## ordered GaP0.4As0.4Sb0.2 (space group I-4m2)
TASK results
theoretical smallest direct gap: 1.432 eV

## Na2Te (space group P4/nmm)
HSE06 results
heat of formation: -1.00 eV/atom
expt.: Na2Te (Fm-3m): formation enthalpy -84 kcal/mol (298 K)